Computed values

r²SCAN run on amorphous indium zinc oxide with an atomic In:Zn ratio of 1:3, O atom (bonded to 1 In and 2 Zn; to 2 In and 2 Zn without the defect; 1.66 Å from the defect) at interstitial H (charge +1; as a hydroxyl; nearest metals Zn at 2.3 Å, Zn at 2.5 Å, In at 2.8 Å, In at 2.8 Å and In at 3.0 Å) (remark: not checked against measurements; a learned potential made the glass; includes a lasting rearrangement of the glass; without the cell's charged background, about 0.2 eV higher per unit of positive charge; with the core hole its sign may differ) finished: initial-state O 1s core-level shift (CLS) from the mean O binding energy in the defect-free film = -0.55 eV, initial-state chemical shift of the O 1s XPS binding energy from the same atom's defect-free value = -0.45 eV